Relaxed structures from a DFT study of Mg on Si's site at the perfect screw dislocation in SiC (F-43m)

They can include metastable forms and reference structures, such as a clean host or a free molecule. Learned potentials proposed many of the starting structures, and made any amorphous part.

The defect in the dipole's cell (C288MgSi287, charge -1, net moment 1 μB), relaxed in r2SCAN:
576
Lattice="16.3671 -15.1168 1.5399 15.8743 15.1168 -1.5401 0 0 12.3218" pbc="T T T"
Si 23.151 7.867 -0.74
C 10.642 7.188 -0.573
C 21.359 7.273 -0.581
Si 10.643 5.309 -0.522
Si 12.422 7.831 -0.464
Si 19.551 10.424 -0.454
C 14.236 4.705 -0.381
C 19.579 4.758 -0.431
Si 16.01 5.355 -0.374
C 16.002 7.242 -0.407
Si 17.779 7.889 -0.434
C 12.424 9.711 -0.435
C 17.772 9.778 -0.393
Si 14.192 10.363 -0.361
Si 14.263 2.82 -0.272
C 14.182 12.247 -0.247
Si 15.938 12.907 -0.215
C 10.921 -0.393 0.047
Si 31.337 0.301 0.031
Si 23.097 0.387 -0.02
C 15.882 14.794 -0.019
Si 4.424 0.37 0.07
Si 10.874 -2.282 0.295
Si 21.497 -2.197 0.338
C 4.375 2.25 0.297
Si 27.683 2.771 0.337
C 25.905 2.109 0.431
C 9.125 -2.992 0.524
Si 6.148 2.874 0.501
C 23.393 -5.355 0.632
Si 9.092 -4.82 0.603
C 6.144 4.758 0.577
Si 24.061 5.339 0.705
C 24.063 7.228 0.746
C 7.283 -5.364 0.846
C 25.228 -2.921 0.815
Si 7.938 5.351 0.807
C 7.943 7.238 0.757
Si 25.193 -4.744 0.86
C 22.26 4.774 0.933
Si 9.736 7.846 0.92
Si 22.256 2.909 1.01
Si 20.462 7.904 0.994
C 20.46 9.796 1.04
Si 5.422 -2.136 1.147
C 8.27 -0.462 1.121
C 9.805 2.145 1.072
C 11.553 4.683 1.064
Si 13.332 5.327 1.133
Si 18.685 5.38 1.117
C 13.324 7.212 1.095
C 18.68 7.268 1.09
Si 15.1 7.859 1.134
Si 11.516 10.348 1.09
C 3.652 -2.8 1.206
Si 26.915 -2.296 1.204
C 20.489 2.246 1.221
Si 11.576 2.797 1.176
C 16.909 4.734 1.176
C 15.093 9.745 1.171
Si 16.865 10.396 1.174
C 15.164 2.191 1.306
Si 16.931 2.846 1.284
C 16.842 12.282 1.289
C 26.816 -0.401 1.495
C 18.743 -0.298 1.532
Si 9.947 0.267 1.46
Si 15.224 0.304 1.508
Si 20.482 0.351 1.454
C 13.47 -0.353 1.554
C 5.319 -0.256 1.578
Si 1.753 0.339 1.554
Si 28.637 0.262 1.567
Si 13.514 -2.239 1.744
C 15.41 -12.928 1.755
Si 17.175 -12.27 1.775
C 17.065 -2.839 1.756
Si 18.834 -2.188 1.762
C 28.599 2.153 1.822
Si 3.477 2.878 1.84
C 17.152 -10.385 1.878
Si 13.572 -9.8 1.92
Si 18.928 -9.737 1.937
Si 15.341 -7.262 1.917
C 15.326 -5.376 1.878
Si 17.103 -4.725 1.872
C 11.75 -2.891 1.85
C 22.301 -2.825 1.911
C 11.79 -10.448 1.989
C 13.562 -7.911 1.956
C 18.916 -7.856 1.959
C 20.68 -5.339 1.994
Si 11.76 -4.776 1.957
Si 8.18 -2.25 2.01
Si 9.982 -7.29 2.126
Si 20.699 -7.21 2.05
C 9.982 -5.41 2.123
Si 22.466 -4.662 2.081
Si 6.998 0.448 2.105
C 7.054 2.311 2.094
Si 24.984 2.793 2.111
C 24.978 4.689 2.174
Si 23.155 7.875 2.339
Si 6.376 -4.697 2.448
C 8.859 4.702 2.422
C 26.108 -5.396 2.452
C 6.386 -2.795 2.542
Mg 24.251 -2.2 2.482
C 23.175 2.297 2.513
Si 8.859 2.811 2.489
Si 21.363 5.388 2.512
C 10.638 7.209 2.506
C 21.363 7.273 2.5
Si 23.103 0.419 2.565
Si 10.645 5.323 2.557
Si 12.42 7.841 2.615
Si 17.778 7.887 2.646
C 12.417 9.724 2.647
Si 19.549 10.419 2.625
C 27.882 -2.888 2.74
C 14.233 4.7 2.699
C 19.583 4.758 2.65
Si 16.009 5.352 2.706
C 16.001 7.239 2.673
C 17.771 9.774 2.687
Si 14.189 10.369 2.72
Si 2.73 -2.176 2.812
Si 29.636 -2.242 2.847
C 12.481 2.158 2.779
C 17.83 2.222 2.845
Si 14.256 2.813 2.809
Si 19.598 2.871 2.759
C 14.172 12.256 2.835
Si 15.933 12.91 2.866
C 21.413 -0.259 3.022
Si 12.533 0.277 3.043
Si 17.873 0.333 3.042
C 10.729 -0.377 3.132
C 29.594 -0.353 3.051
C 2.633 -0.293 3.061
C 16.123 -0.324 3.076
Si 31.345 0.305 3.089
Si 4.366 0.361 3.142
C 15.871 14.798 3.065
Si 26.095 0.275 3.193
C 18.079 -12.891 3.292
Si 14.5 -12.308 3.329
C 14.412 -2.869 3.299
Si 16.176 -2.212 3.266
C 14.476 -10.417 3.436
Si 16.253 -9.765 3.427
C 18.005 -5.342 3.439
Si 14.435 -4.754 3.411
C 19.732 -2.803 3.38
Si 10.832 -2.253 3.375
Si 21.517 -2.154 3.368
C 4.374 2.252 3.378
Si 27.709 2.802 3.429
C 19.831 -10.355 3.484
C 16.241 -7.878 3.458
Si 12.667 -7.288 3.514
Si 18.022 -7.228 3.482
C 12.661 -5.403 3.483
Si 19.789 -4.693 3.489
C 25.942 2.168 3.538
Si 10.893 -9.812 3.576
Si 21.612 -9.715 3.621
C 10.887 -7.929 3.62
C 21.611 -7.835 3.624
C 9.044 -2.821 3.6
Si 6.138 2.93 3.591
C 23.408 -5.321 3.708
Si 9.063 -4.745 3.68
C 24.397 -0.216 3.745
C 6.14 4.789 3.663
Si 23.404 -7.211 3.772
Si 24.058 5.336 3.784
C 7.944 7.247 3.837
C 24.062 7.227 3.822
C 7.278 -5.348 3.926
Si 7.942 5.36 3.886
Si 25.226 -4.747 3.961
C 22.264 4.753 4.019
Si 9.738 7.845 4.014
Si 22.269 2.865 4.109
C 11.547 4.674 4.142
Si 20.459 7.903 4.074
C 20.454 9.789 4.121
C 25.347 -2.944 4.165
Si 5.423 -2.158 4.225
C 9.785 2.118 4.174
Si 13.329 5.322 4.212
Si 18.684 5.379 4.197
C 13.323 7.209 4.172
C 18.678 7.266 4.169
Si 15.101 7.859 4.212
C 15.095 9.746 4.249
Si 11.521 10.348 4.185
C 3.652 -2.811 4.284
Si 27.025 -2.277 4.324
C 20.494 2.246 4.304
Si 11.566 2.782 4.262
C 16.909 4.733 4.256
Si 16.868 10.397 4.252
C 15.164 2.19 4.383
Si 16.931 2.846 4.362
C 16.845 12.286 4.366
Si 20.539 0.361 4.534
C 13.469 -0.357 4.602
C 27.067 -0.378 4.597
C 5.261 -0.29 4.634
C 18.774 -0.288 4.614
Si 1.751 0.34 4.645
Si 15.22 0.303 4.57
Si 6.98 0.42 4.621
Si 9.9 0.243 4.718
Si 28.754 0.284 4.654
C 15.414 -12.924 4.832
C 17.072 -2.832 4.846
Si 13.51 -2.242 4.812
Si 17.179 -12.268 4.853
C 11.746 -2.897 4.907
Si 18.842 -2.175 4.856
C 28.632 2.171 4.905
Si 3.477 2.878 4.923
C 17.157 -10.381 4.958
Si 13.581 -9.788 5.003
Si 18.934 -9.731 5.016
C 13.568 -7.902 5.039
C 18.926 -7.846 5.039
Si 15.346 -7.256 4.999
C 15.332 -5.37 4.961
Si 11.759 -4.779 5.025
Si 17.109 -4.719 4.955
C 11.803 -10.427 5.075
Si 20.711 -7.203 5.129
C 20.703 -5.317 5.075
C 22.501 -2.796 5.066
Si 9.981 -7.291 5.188
C 9.979 -5.411 5.172
Si 22.498 -4.684 5.183
C 7.043 2.243 5.151
Si 24.964 2.802 5.204
Si 8.172 -2.301 5.267
C 24.404 -0.403 5.273
C 24.971 4.697 5.258
Si 23.152 7.869 5.42
Si 6.366 -4.71 5.536
Si 24.326 -2.274 5.478
C 8.85 4.694 5.499
C 26.109 -5.399 5.567
C 6.367 -2.822 5.643
C 8.262 -0.471 5.606
C 23.162 2.253 5.627
Si 8.839 2.802 5.567
Si 10.644 5.308 5.636
Si 21.359 5.394 5.584
C 10.644 7.188 5.583
C 21.359 7.274 5.577
C 19.581 4.758 5.73
Si 12.424 7.83 5.695
Si 17.78 7.889 5.726
C 12.427 9.713 5.727
Si 19.551 10.424 5.705
Si 19.596 2.871 5.837
C 14.237 4.705 5.778
Si 16.011 5.355 5.786
C 16.003 7.241 5.753
C 17.773 9.778 5.767
Si 14.197 10.364 5.801
C 27.909 -2.888 5.868
Si 2.735 -2.171 5.891
C 12.499 2.161 5.859
C 17.827 2.224 5.924
Si 14.263 2.819 5.888
C 14.19 12.249 5.921
Si 15.944 12.908 5.949
Si 29.653 -2.239 5.953
C 2.663 -0.286 6.145
C 21.376 -0.287 6.128
Si 12.616 0.277 6.12
Si 17.867 0.336 6.113
Si 26.052 0.256 6.096
C 15.888 14.795 6.145
C 10.921 -0.394 6.207
C 29.609 -0.35 6.168
C 16.108 -0.321 6.153
Si 31.351 0.308 6.192
Si 4.424 0.37 6.23
Si 23.08 0.441 6.216
Si 16.169 -2.208 6.345
C 18.077 -12.89 6.374
Si 14.517 -12.292 6.412
C 14.402 -2.862 6.379
C 14.487 -10.406 6.517
Si 16.261 -9.758 6.508
C 16.248 -7.873 6.538
C 18.015 -5.339 6.519
Si 14.431 -4.749 6.491
C 19.769 -2.807 6.454
Si 10.873 -2.282 6.455
Si 21.551 -2.157 6.498
C 4.375 2.25 6.458
Si 27.696 2.788 6.501
C 19.83 -10.354 6.566
Si 12.665 -7.281 6.595
Si 18.028 -7.225 6.563
C 12.654 -5.395 6.564
Si 19.799 -4.693 6.574
C 25.916 2.131 6.602
Si 10.889 -9.803 6.658
Si 21.61 -9.711 6.711
C 10.88 -7.912 6.702
C 21.61 -7.831 6.71
C 9.125 -2.992 6.684
Si 6.148 2.872 6.661
C 6.144 4.757 6.737
C 23.402 -5.333 6.805
Si 9.092 -4.819 6.764
Si 23.405 -7.224 6.862
Si 24.062 5.347 6.868
C 7.944 7.231 6.918
C 24.064 7.234 6.907
C 7.283 -5.364 7.006
Si 7.939 5.345 6.967
Si 25.191 -4.727 7.055
C 22.257 4.791 7.097
Si 9.74 7.829 7.077
C 25.17 -2.802 7.158
C 9.804 2.143 7.232
Si 22.256 2.933 7.182
C 11.554 4.678 7.221
Si 20.463 7.905 7.155
C 20.461 9.797 7.2
Si 5.422 -2.137 7.308
C 8.27 -0.462 7.281
Si 11.576 2.794 7.334
C 16.909 4.734 7.337
Si 13.332 5.324 7.292
Si 18.685 5.381 7.278
C 13.326 7.209 7.253
C 18.68 7.269 7.25
Si 15.102 7.858 7.294
C 15.097 9.743 7.332
Si 11.521 10.34 7.252
Si 16.868 10.395 7.335
C 3.653 -2.8 7.366
Si 26.964 -2.254 7.388
C 20.492 2.251 7.385
Si 16.931 2.847 7.445
C 15.163 2.192 7.466
C 16.847 12.281 7.451
Si 9.946 0.266 7.62
Si 20.482 0.355 7.622
C 13.469 -0.352 7.715
C 26.872 -0.373 7.659
C 5.318 -0.257 7.739
C 18.745 -0.294 7.694
Si 1.756 0.339 7.716
Si 15.223 0.306 7.669
Si 28.667 0.279 7.729
C 15.418 -12.92 7.917
Si 17.181 -12.265 7.936
C 17.077 -2.834 7.918
Si 13.512 -2.238 7.904
Si 18.849 -2.179 7.931
C 17.158 -10.378 8.039
C 15.332 -5.371 8.038
Si 17.11 -4.72 8.033
C 11.748 -2.89 8.011
C 28.609 2.163 7.985
Si 3.477 2.876 8.001
Si 13.578 -9.793 8.081
Si 18.933 -9.731 8.098
C 13.567 -7.905 8.117
C 18.926 -7.845 8.121
Si 15.346 -7.257 8.077
Si 11.761 -4.774 8.118
C 11.797 -10.437 8.151
Si 20.711 -7.203 8.214
C 20.704 -5.315 8.161
C 22.5 -2.786 8.185
Si 8.179 -2.25 8.171
Si 9.983 -7.287 8.287
C 9.982 -5.408 8.284
Si 22.5 -4.688 8.285
Si 6.997 0.446 8.266
C 7.052 2.308 8.254
Si 24.981 2.807 8.281
C 24.979 4.698 8.336
Si 23.154 7.878 8.501
C 26.111 -5.412 8.611
Si 6.376 -4.696 8.609
Si 8.859 2.806 8.65
C 8.859 4.695 8.582
C 6.386 -2.794 8.702
Si 24.302 -2.251 8.732
Si 23.105 0.454 8.678
C 23.173 2.322 8.684
Si 10.647 5.311 8.714
Si 21.361 5.394 8.677
C 10.643 7.191 8.66
C 21.361 7.278 8.664
C 19.581 4.761 8.812
C 16.001 7.238 8.834
Si 12.422 7.832 8.774
Si 17.778 7.886 8.807
C 12.421 9.716 8.804
C 17.772 9.773 8.848
Si 19.55 10.418 8.786
C 27.885 -2.893 8.909
C 12.48 2.158 8.94
Si 19.596 2.874 8.921
C 14.232 4.7 8.86
Si 16.008 5.352 8.868
Si 14.192 10.365 8.88
Si 2.732 -2.177 8.973
Si 29.645 -2.242 9.015
C 17.829 2.224 9.005
Si 14.255 2.813 8.97
C 14.178 12.252 8.994
Si 15.936 12.908 9.027
C 29.6 -0.354 9.215
C 2.633 -0.294 9.223
C 16.121 -0.323 9.236
C 21.426 -0.256 9.187
Si 12.532 0.278 9.204
Si 17.87 0.336 9.203
C 15.869 14.795 9.23
C 10.729 -0.377 9.293
Si 26.068 0.26 9.319
Si 31.349 0.304 9.254
Si 4.366 0.36 9.304
Si 16.172 -2.21 9.422
C 18.08 -12.891 9.454
Si 14.507 -12.301 9.491
C 14.41 -2.868 9.456
C 19.759 -2.8 9.531
Si 10.831 -2.253 9.535
C 4.372 2.249 9.539
C 14.48 -10.412 9.597
C 19.829 -10.358 9.646
Si 16.256 -9.762 9.589
C 16.244 -7.875 9.618
Si 18.024 -7.226 9.644
C 12.661 -5.402 9.643
C 18.01 -5.339 9.599
Si 14.434 -4.753 9.57
Si 21.542 -2.146 9.595
C 24.386 -0.46 9.642
Si 27.698 2.791 9.589
Si 10.894 -9.808 9.738
Si 12.668 -7.286 9.675
Si 19.793 -4.691 9.657
C 25.928 2.143 9.697
Si 21.608 -9.724 9.782
C 10.888 -7.926 9.782
C 21.606 -7.846 9.787
Si 9.063 -4.744 9.842
C 9.043 -2.821 9.761
Si 6.136 2.925 9.752
C 6.137 4.782 9.825
Si 23.4 -7.244 9.943
C 23.402 -5.365 9.885
Si 24.056 5.337 9.947
Si 7.94 5.347 10.05
C 7.942 7.226 10.001
C 24.061 7.228 9.984
C 7.278 -5.346 10.088
Si 25.219 -4.824 10.13
C 25.244 -2.997 10.184
C 22.261 4.756 10.184
Si 9.741 7.818 10.168
Si 20.458 7.904 10.237
C 9.785 2.117 10.336
Si 22.266 2.867 10.27
C 11.546 4.672 10.305
C 13.322 7.207 10.334
C 18.677 7.266 10.332
C 20.453 9.79 10.284
Si 11.516 10.332 10.339
C 3.653 -2.811 10.446
Si 5.424 -2.158 10.387
Si 11.566 2.781 10.424
C 16.908 4.734 10.418
Si 13.328 5.321 10.374
Si 18.682 5.38 10.359
Si 15.1 7.857 10.374
C 15.095 9.744 10.41
Si 16.868 10.396 10.414
Si 26.993 -2.297 10.466
C 15.163 2.191 10.544
C 20.492 2.248 10.465
Si 16.929 2.846 10.524
C 16.846 12.284 10.528
C 27.039 -0.403 10.731
Si 15.218 0.303 10.731
Si 20.539 0.363 10.696
C 13.467 -0.356 10.763
C 5.261 -0.291 10.796
C 18.772 -0.29 10.77
Si 1.75 0.337 10.808
Si 28.733 0.268 10.809
Si 6.98 0.419 10.783
Si 9.9 0.242 10.879
C 15.414 -12.925 10.994
Si 17.178 -12.269 11.015
C 17.063 -2.834 10.993
Si 13.509 -2.242 10.971
Si 18.83 -2.18 11.005
C 17.154 -10.383 11.119
C 15.328 -5.373 11.12
Si 17.104 -4.721 11.113
C 11.745 -2.897 11.068
C 28.62 2.157 11.063
Si 3.474 2.875 11.085
C 11.798 -10.435 11.235
Si 13.577 -9.793 11.164
Si 18.93 -9.736 11.178
C 13.565 -7.906 11.199
C 18.92 -7.853 11.201
Si 15.344 -7.259 11.159
C 20.69 -5.332 11.237
Si 11.758 -4.78 11.186
C 22.469 -2.824 11.23
Si 9.98 -7.292 11.349
Si 20.704 -7.215 11.293
C 9.979 -5.411 11.333
C 24.379 -0.493 11.316
C 7.043 2.241 11.313
Si 22.483 -4.709 11.354
Si 8.173 -2.301 11.429
Si 24.96 2.787 11.356
C 24.967 4.686 11.416
Si 24.308 -2.343 11.63
C 26.115 -5.445 11.707
Si 6.366 -4.71 11.698
Si 8.839 2.801 11.73
C 8.849 4.692 11.663
Si 21.358 5.392 11.747
C 6.367 -2.822 11.805
C 8.263 -0.471 11.768
C 23.163 2.224 11.778
C 27.897 -2.904 12
C 12.499 2.162 12.022
Si 19.593 2.871 11.998
Si 2.735 -2.171 12.052
Si 29.64 -2.25 12.101
C 17.825 2.222 12.085
Si 26.006 0.219 12.22
C 29.587 -0.361 12.327
C 2.663 -0.287 12.307
C 16.107 -0.323 12.312
C 21.372 -0.3 12.288
Si 12.616 0.277 12.282
Si 17.866 0.333 12.272
C 18.075 -12.893 12.536
C 14.4 -2.865 12.538
Si 16.167 -2.211 12.502
Si 14.508 -12.302 12.572
C 19.715 -2.817 12.583
C 14.48 -10.415 12.677
C 19.827 -10.359 12.727
Si 16.254 -9.765 12.669
C 16.24 -7.88 12.699
Si 18.019 -7.233 12.724
C 12.652 -5.398 12.724
C 17.999 -5.349 12.678
Si 14.428 -4.752 12.651
Si 19.778 -4.701 12.731
Si 10.884 -9.811 12.818
Si 12.662 -7.286 12.756
Si 21.606 -9.717 12.872
C 10.877 -7.918 12.862
C 21.603 -7.842 12.871
Si 23.398 -7.231 13.021
